DFT results

With DFT-PBEsol, we obtain for the band of the antisymmetric C-H stretch of CH3 bonded to C (2 modes per cell) at the reacting site after the step O-H* + Si(nPr)Cl3 → O-Si(nPr)Cl2* + HCl on a-SiO2 (4.1 OH/nm²) (cell area 1.5 nm²) (remark: not checked against measurements; one small patch, and a learned potential made the glass; the product may have lower forms; rough, from few k-points) an infrared intensity per cell, sum of the two in-plane polarizations of 28 km/mol.
Calculations on interstitial Si in GaAl7N8 (Cm) (an ordered alloy) with r²SCAN with HSE06 band edges (remark: a lower state may be missing; an unsure finite-size correction) yield a zero-phonon transition energy for hole capture by the q = +3 defect of 2.71 eV and a relaxation energy E_rel (hole capture, initial charge +3) of 2.13 eV.
Calculations on the electron-induced loss of a singly charged bromine cation from gas-phase NH2Br leaving neutral NH2 and 2 free electrons with r²SCAN-D4//ωB97X-D3(BJ) (remark: not checked against measurements) yield a thermodynamic energy threshold E_thr at 0 K of 13.87 eV.
With ωB97M-V//ωB97X-D3(BJ), we obtain for the gas-phase electron-impact dissociative ionization e + Zr(OH)2 → Zr(OH)⁺ + OH + 2e (remark: not checked against measurements; a ground state's spin is unsure) a thermodynamic energy threshold E_thr at 0 K of 11.53 eV.
With r²SCAN-D4//ωB97X-D3(BJ), we obtain for the gas-phase dissociative electron attachment e⁻ + BCl2(StBu) → BCl(StBu)⁻ + Cl (remark: not checked against measurements) a thermodynamic energy threshold E_thr at 0 K of 3.96 eV.
Calculations on the Si–Ge oxidation reaction between HO2⁻ and the Si(OH)3–GeH3 molecular cluster model of SiGe in aqueous solution (3 additional explicit water molecules, 1 M etchant, stepwise oxidation) with r²SCAN-D4/SMD//B3LYP-D4 (remark: this method missed its lab check; the change with temperature is unreliable; ωB97M-V's barriers for Ge and SiGe are far above those from measured etch rates) yield a log10 k (Eyring, per bond, k in s⁻¹, 80 °C, 1 M etchant) of 6.8.
With r²SCAN+rVV10, we obtain for rock salt Al0.67Sc0.33N with Ti on 4.17% of the cation sites and C on 4.17% of the anion sites (stress-free, one quasi-random Al30Sc16Ti2C2N46 cell) an effective number of nearest neighbors of N of 5.8, an average bond distance of N to its bonded neighbors of 2.103 Å, an effective number of nearest neighbors of C of 5.7 and an average bond distance of C to its bonded neighbors of 2.083 Å.
Calculations on interstitial N (N_i) in hafnium zirconate (#7) (polar orthorhombic phase, Hf and Zr in alternate (001) planes, charge 0, spin 1/2, about C1 symmetry, nucleus: Zr with 7 O at 2.03 to 2.27 Å, 4.58 Å from the atom with the most spin) with DFT-HSE06 (remark: the isotropic part is numerically unsure by about 3 MHz; the isotropic part lacks core polarization) yield an a_iso(⁹¹Zr) of -5.43 MHz.
Calculations on gaseous ZrCl3(NC4H8) (name: trichloro(pyrrolidino)zirconium) with ωB97M-V without VV10//ωB97X-D3(BJ) (remark: not checked against measurements) yield an isotropic static electronic polarizability of 20.5 Å^3.
With r²SCAN+rVV10, we obtain for perovskite BaZrO3 ((110) film at -2% biaxial strain, space group Imma) (remark: not checked against measurements) a normalised weight w_O at the valence band edge of 0.99, a proportion of the conduction band edge derived from zirconium states of 0.87, a proportion of the conduction band edge derived from barium states of 0.07 and a proportion of the conduction band edge derived from oxygen states of 0.05.
Calculations on an O atom (bonded to 2 In and 1 Ga at 1.84 to 2.12 Å) in glassy InGaZnO4 (quenched, defect-free, sample ID 8) with HSE06 on r²SCAN geometries (remark: such values missed their lab check; a learned potential made the glass) yield a nuclear quadrupole coupling constant C_Q of ¹⁷O of 5.70 MHz.
Calculations on an C guest atom in an interstitial hole of the asymmetric 64° (8 -9 1 12)/(3 2 -5 -18) grain boundary of A3 (hcp) Ru (MLIP stability rank 9/106 (rank 1 most stable), solute coverage 0.8 atoms/nm²) with DFT-r2SCAN (remark: not checked against measurements) yield a ΔE_seg (reference: solute at its most stable site in bulk Ru, negative = favourable) of -1.44 eV.
With ωB97X-D3(BJ), we obtain for gaseous MoH(CO)5 (name: pentacarbonylhydridomolybdenum) a stockholder (Hirshfeld) charge on Mo of 0.24 e, a stockholder (Hirshfeld) charge on H of -0.10 e, a least positive Hirshfeld partial charge among the CO ligands of -0.04 e, a highest Hirshfeld charge on any carbonyl ligand of -0.02 e, a Hirshfeld spin population ρ_spin(Mo) of 0.58 and a Hirshfeld spin population ρ_spin(H) of 0.06.
Calculations on a Ga atom (bonded to 4 O at 1.83 to 1.88 Å) in amorphous Ga-Zn oxide (Ga:Zn = 1:1) (defect-free, quenched sample 1) with HSE06 on r²SCAN geometries (remark: such values missed their lab check; a learned potential made the glass) yield a quadrupole interaction constant C_Q of the ⁷¹Ga nucleus of 21.1 MHz.
With binary-encounter-Bethe (BEB) theory on Hartree-Fock orbitals with an ωB97M-V threshold, we obtain for gaseous SnMe3(NEt2) (name: (diethylamido)trimethyltin) (remark: not checked against measurements) a Maxwellian electron-impact ionization rate coefficient at T_e = 2 eV of 8.6e-16 m³/s, a Maxwellian electron-impact ionization rate coefficient at T_e = 3 eV of 5.7e-15 m³/s, a Maxwellian electron-impact ionization rate coefficient at T_e = 5 eV of 3.4e-14 m³/s and a Maxwellian electron-impact ionization rate coefficient at T_e = 10 eV of 1.8e-13 m³/s.
Calculations on SiH2SiH2 adsorbed on Co/Si-terminated CoSi(100) with r²SCAN+rVV10//rev-vdW-DF2 (remark: the same calculation in rev-vdW-DF2 missed its lab check; the slab's lower magnetic state isn't used) yield a formation energy relative to SiH4(g) and H2(g) of -2.50 eV.